{"compound": "Nb3Ta2CN4", "space_group": "P-6m2", "method": "DFT-r2SCAN", "lattice constant a [Å]": 2.967, "lattice constant c [Å]": 14.36}
{"compound": "ScY4Sb5", "space_group": "I4/m", "method": "DFT-r2SCAN", "lattice constant a [Å]": 9.715, "lattice constant c [Å]": 6.158, "density [g/cm³]": 5.769, "mean distance to the nearest neighbour [Å]": 3.031, "shortest distance between two atoms [Å]": 2.993}
{"compound": "Ag3Cd2BiO6", "space_group": "C2/m", "method": "DFT-r2SCAN", "lattice constant a [Å]": 5.834, "lattice constant b [Å]": 10.14, "lattice constant c [Å]": 6.687}
{"compound": "skippenite (Bi2Se2Te)", "space_group": "R-3m", "experiment": "a = 4.218, c = 29.24 Å (tetradymite type)", "method": "r2SCAN+rVV10", "lattice constant a [Å]": 4.235, "lattice constant c [Å]": 29.97}
{"compound": "Mo2WSe2Te4", "space_group": "P3m1", "method": "r2SCAN+rVV10", "lattice constant a [Å]": 3.451, "lattice constant c [Å]": 21.49}
{"compound": "Al3GaSb4", "space_group": "I-42m", "method": "DFT-r2SCAN", "lattice constant a [Å]": 6.173, "lattice constant c [Å]": 24.63}
{"compound": "TaSi2", "space_group": "P3_112", "system": "bismuth incorporated on the silicon sublattice, sublattice concentration 1/18", "method": "DFT-r2SCAN", "lattice constant a [Å]": 4.834, "lattice constant c [Å]": 6.624, "mean distance from the doped site to its 14 nearest neighbours [Å]": 2.950, "change in volume per atom [%]": 3.478}
{"compound": "In3GaBi4", "space_group": "P-43m", "method": "DFT-r2SCAN", "lattice constant a [Å]": 6.458}
{"compound": "Sn3Nb10Ta2As", "space_group": "Pmmm", "system": "gallium incorporated on the tin sublattice (next to 12 Nb), sublattice concentration 1/6", "method": "DFT-r2SCAN", "lattice constant a [Å]": 5.220, "lattice constant b [Å]": 5.271, "lattice constant c [Å]": 10.48, "mean distance from the doped site to its 12 nearest neighbours [Å]": 2.889, "change in volume per atom [%]": -0.944}
{"compound": "Sn3GaZn4Sr2", "space_group": "P-4m2", "method": "DFT-PBEsol", "lattice constant a [Å]": 4.478, "lattice constant c [Å]": 11.28}
{"compound": "chalcopyrite AgGaSe2", "space_group": "I-42d", "system": "Cd substituting for Ag, 1 in 10", "method": "DFT-r2SCAN", "lattice constant a [Å]": 6.021, "lattice constant c [Å]": 11.12, "mean distance from the doped site to its 4 nearest neighbours [Å]": 2.681, "change in volume per atom [%]": 1.304}
{"compound": "AlTi4C3", "space_group": "P6_3/mmc", "system": "nickel incorporated on the aluminum sublattice, Ni doping level: 25%", "method": "DFT-r2SCAN", "lattice constant a [Å]": 3.071, "lattice constant c [Å]": 23.18, "mean distance from the doped site to its 12 nearest neighbours [Å]": 2.819, "change in volume per atom [%]": -1.790}